When the tetragonal Pt7Hf(100) surface (I4/mmm) (7.9 Å thin film) is calculated with r2SCAN+SOC, the work function is 5.14 eV.